Computed values

[hybrid DFT (HSE06)] diamond cubic Si [Fd-3m], S on Si's site next to Te on Si's site, charge +1, spin 1/2, about Cs symmetry, nucleus: Si with 4 Si at 2.35 to 2.36 Å, 3.85 Å from the atom with the most spin, mean of 2 alike (remark: probably depends on the cell's size; sensitive to the k-mesh; the isotropic part lacks core polarization): ²⁹Si HFC Axx (principal value of smallest magnitude) = -18.6 MHz, ²⁹Si principal hyperfine coupling constant (intermediate in magnitude) = -18.8 MHz, largest-magnitude principal component of A(²⁹Si) = -20.6 MHz
[hybrid DFT (HSE06)] 4H-SiC [P63mc], Be atom occupying a C lattice site (Be(C)), 4H polytype, charge +3, spin 1/2, on the quasi-cubic site of C, about C1 symmetry, nucleus: Si with 3 C at 1.84 to 1.93 Å and 1 Be at 2.37 Å, 3.15 Å from the atom with the most spin (remark: the isotropic part lacks core polarization): ²⁹Si HFC Axx (principal value of smallest magnitude) = -39.8 MHz, ²⁹Si principal hyperfine coupling constant (intermediate in magnitude) = -41.6 MHz, largest-magnitude principal component of A(²⁹Si) = -61.8 MHz
[hybrid DFT (HSE06)] alpha-quartz SiO2 [P3221], Zr–Al complex (Zr(Si)–Al(Si)), charge 0, spin 1/2, about C1 symmetry, nucleus: Si with 4 O at 1.60 to 1.62 Å, 5.45 Å from the atom with the most spin (remark: HSE06, which gave the structure, may spread the hole too far; the isotropic part lacks core polarization): ²⁹Si HFC Axx (principal value of smallest magnitude) = 0.19 MHz, ²⁹Si principal hyperfine coupling constant (intermediate in magnitude) = 0.80 MHz, largest-magnitude principal component of A(²⁹Si) = 0.84 MHz
[hybrid DFT (HSE06)] zinc blende Si0.5Ge0.5, Co atom occupying a Si lattice site (Co(Si)), an ordered alloy, charge -1, spin 1, about Cs symmetry, nucleus: Si with 4 Ge at 2.41 to 2.42 Å, 3.85 Å from the atom with the most spin, mean of 2 alike (remark: the isotropic part lacks core polarization): ²⁹Si HFC Axx (principal value of smallest magnitude) = 0.43 MHz, ²⁹Si principal hyperfine coupling constant (intermediate in magnitude) = 0.80 MHz, largest-magnitude principal component of A(²⁹Si) = 5.34 MHz
[hybrid DFT (HSE06)] zircon (ZrSiO4), P atom occupying a Si lattice site (P(Si)), charge 0, spin 1/2, about Cs symmetry, nucleus: Si with 4 O at 1.61 to 1.63 Å, 3.67 Å from the atom with the most spin, mean of 2 alike (remark: this charge is never the stable one; the isotropic part lacks core polarization): ²⁹Si HFC Axx (principal value of smallest magnitude) = 0.14 MHz, ²⁹Si principal hyperfine coupling constant (intermediate in magnitude) = 0.90 MHz, largest-magnitude principal component of A(²⁹Si) = -1.23 MHz
[hybrid DFT (HSE06)] zircon-type HfSiO4, Co atom occupying a Hf lattice site (Co(Hf)), charge +1, spin 3, about C1 symmetry, nucleus: Si with 4 O at 1.59 to 1.67 Å, 3.34 Å from the atom with the most spin (remark: a lower, rearranged state exists; the ground state is unsure; the isotropic part lacks core polarization): ²⁹Si HFC Axx (principal value of smallest magnitude) = 4.33 MHz, ²⁹Si principal hyperfine coupling constant (intermediate in magnitude) = 4.95 MHz, largest-magnitude principal component of A(²⁹Si) = 5.23 MHz